DFT results

Crystal	Symmetry	System	Method	Remark	Result
Sc2PbTe4	Pnma	-	PET-OMAD-S (machine-learned potential)	-	bulk modulus B 42 GPa
Mg2CdZnTe4	Cm	-	r2SCAN+D3(BJ)-ATM	-	theoretical band gap 1.87 eV
SrRu2HfO6	R32	in the unit cell of SrAl2HfO6	DFT (LDA)	-	magnetization M 0.00 Bohr magnetons per atom
Ga4P2AsSb	Pmm2	-	SevenNet-0+D3(BJ) (machine-learned potential)	-	volume per atom 22.4 Å^3/atom
Mo4Cr3N7	C2/m	-	SevenNet-l3i5 (machine-learned potential)	-	heat of formation -0.30 eV/atom
Ta2W2MoN5	C2	at 6 GPa	DFT-PBE	-	DOS near E_F (about ±0.2 eV) 0.398 states/eV per atom
RuCo3Si8	C2/m	at 3 GPa	MACE-MPA-0 (machine-learned potential)	-	volume per atom 13.3 Å^3/atom
SnTe	Cmcm	-	DFT (LDA)	doubtful	DOS near E_F (about ±0.2 eV) 0.032 states/eV per atom
InGa2AlSb4	R3m	+2% (11-20) biaxial strain	DFT-PBEsol	-	theoretical band gap 0.00 eV
SiO2	C2221	-1.5% biaxial strain in the (100) plane	DFT-PBEsol	-	ΔE vs. the undeformed cell 2.450 meV/atom; mean in-plane stress (negative in compression) -1.272 GPa
W2MoReS8	P-6m2	-	PET-OMat-S (machine-learned potential)	doubtful: it includes the strain energy of another functional's geometry	heat of formation -0.69 eV/atom
PbSi4C5	I-4	-	GFN1-xTB (tight binding)	-	theoretical E_g^dir 2.560 eV